{"compound": "(101)-oriented alpha-cristobalite SiO2 with 4.9 Q3 Si-OH surface sites per nm²", "system": "band of the bend of OH bonded to Ru and Si (mixed with the bend of CH bonded to two C and Ru; one mode per cell) at the reacting site after the step Ru(chd)(CO)3 → Ru(chd)(CO)2* + CO (chd = 1,3-cyclohexadiene), cell covering 1.6 square nanometres", "method": "GGA-PBEsol", "remark": "not checked against measurements; the product may have lower forms", "IR intensity per cell from the dynamic dipole normal to the surface [km/mol]": 40}